Simulation summary

With ωB97X-D3(BJ), we obtain for the gas-phase protolysis Pt(CH3)3Cp + PH3 → Pt(CH3)2(PH2)Cp + CH4 an interatomic distance R(Pt-P) of the newly created bond in the first product of 2.30 Å, a Mayer bond index for the Pt-P bond formed in the first product of 0.97, a Hirshfeld charge of Pt in the first product of 0.44 e, a r(H–C) for the bond formed in the second product of 1.10 Å and a Mayer bond index for the H-C bond formed in the second product of 1.00.